Computed values

## VAlO3 (space group R-3), -4.5% biaxial strain in the (0001) plane
PBEsol results
magnetic moment: 0.20 Bohr magnetons per atom

## FeCo (space group Cmm2), +3% equibiaxial strain in (010)
PBEsol results
magnetic moment: 2.13 Bohr magnetons per atom
expt.: unstrained FeCo (Pm-3m): saturation moment per atom = 2.42 μB (ordered alloy)

## Ni<sub>2</sub>FeMnP<sub>2</sub> (space group Pmn2<sub>1</sub>), -1% strain applied along the [100] axis
LDA results
magnetic moment: 0.56 Bohr magnetons per atom

## Mn<sub>3</sub>MoBa<sub>4</sub>O<sub>12</sub> (space group Im-3m)
r2SCAN results
magnetic moment: 0.55 Bohr magnetons per atom